Within DFT (LDA), rhombohedral ordered Cs1.5Li1.5Bi (space group R-3m, No. 166) is found to have a compression modulus of 14 GPa.

Au2Cu2In (space group C2/m) was studied in DFT-PBEsol, where its compression modulus equals 141 GPa.

Within DFT-HSE06, tetragonal vanadium copper silicide V2CuSi (space group P4/mmm, No. 123) is found to have a compression modulus of 196 GPa.

trigonal barium lanthanum nickel phosphide BaLaNi2P2 (space group P-3m1, No. 164) was studied in SevenNet-l3i5 (machine-learned potential), where its compression modulus equals 95 GPa.

Within DFT-PBEsol, monoclinic Ca6SSe5 (space group C2/m, No. 12) is found to have a compression modulus of 53 GPa.

rhombohedral ordered Mg0.25Cd0.75S0.5Se0.5 (space group R3m, No. 160) was studied in DFT-PBEsol, where its compression modulus equals 55 GPa.

Y2PdGe (space group Amm2) was studied in MACE-MPA-0 (machine-learned potential), where its compression modulus equals 76 GPa.

Within PET-OMat-S (machine-learned potential), tetragonal Y-Co-Zn compound Y3CoZn2 (space group P4/mmm, No. 123) is found to have a compression modulus of 64 GPa.

CaLiSn (space group I4/mmm) was studied in PET-OMAD-S (machine-learned potential), where its compression modulus equals 33 GPa.

Within DFT-r2SCAN, tetragonal Ir-Ni-Ga compound Ir2NiGa (space group P4/mmm, No. 123) is found to have a compression modulus of 274 GPa.

rhombohedral Ba-Ca-Pt-Al compound BaCaPtAl (space group R3m, No. 160) was studied in SevenNet-l3i5 (machine-learned potential), where its compression modulus equals 8 GPa.

orthorhombic ordered Sc0.25In0.5Al0.25N (space group Amm2, No. 38) was studied in DFT-PBEsol, where its compression modulus equals 150 GPa.